HfO2 (Pca21), F on O's site next to a vacancy of Hf by PBE0 (remark: F_O–v_Hf can rearrange into a lower defect; v_Hf can rearrange into a lower defect) => E_bind for (F(O)-V(Hf))^1- formed from F(O)^1+ + V(Hf)^2- (positive if bound) 1.21 eV
low quartz (silicon dioxide), S(O)–V(Si) by DFT-r2SCAN (remark: the host may rearrange around v_Si(-2)) => E_bind for (S(O)-V(Si))^2- formed from S(O)^0 + V(Si)^2- (positive if bound) 4.40 eV
HZO (Pc), W(Hf)–Y(Hf), an ordered alloy by PBE0 (remark: some electrons of W_Hf–Y_Hf(-4) may be the host's own; some electrons of W_Hf(-3) may be the host's own) => E_bind for (W(Hf)-Y(Hf))^4- formed from W(Hf)^3- + Y(Hf)^1- (positive if bound) -0.22 eV
wurtzite gallium(III) nitride, O(N)–F(i) by DFT-HSE06 (remark: O_N–F_i(+2) can rearrange into a lower defect; F_i can rearrange into a lower defect) => E_bind for (O(N)-F(i))^2+ formed from O(N)^1+ + F(i)^1+ (positive if bound) -0.25 eV
monoclinic ZrO2 (P21/c), Mg on Zr's site next to Si on Zr's site by PBE0 (remark: the host may rearrange around Mg_Zr–Si_Zr(0)) => E_bind for (Mg(Zr)-Si(Zr))^0 formed from Mg(Zr)^0 + Si(Zr)^0 (positive if bound) 1.03 eV
c-silicon, C(Si)–V(Si) by DFT-r2SCAN => E_bind for (C(Si)-V(Si))^1+ formed from C(Si)^0 + V(Si)^1+ (positive if bound) 0.46 eV, E_bind for (C(Si)-V(Si))^0 formed from C(Si)^0 + V(Si)^0 (positive if bound) 0.45 eV, E_bind for (C(Si)-V(Si))^1- formed from C(Si)^0 + V(Si)^1- (positive if bound) 0.51 eV
α-aluminum oxide, N(O)–Si(Al) by DFT-HSE06 => E_bind for Fermi energy at mid-gap (positive if bound) 1.08 eV, E_bind for neutral defects (positive if bound) 5.80 eV